Crystal; Space group; Method; Result
LuB12; Fm-3m; r²SCAN; "transport spin polarization (negative if minority spins dominate) 0.0 %; smallest principal value of the plasma frequency tensor 5.42 eV; highest Drude plasma frequency along any direction 5.42 eV; electron mean free path–resistivity product λρ_0 18.3 10⁻¹⁶ Ω m²; ρλ along the best axis 18.3 10⁻¹⁶ Ω m²; product of bulk resistivity and mean free path along the least favourable axis 18.3 10⁻¹⁶ Ω m²"
NiY6I10; P-1; r2SCAN+rVV10; conduction-band effective mass 0.77 m₀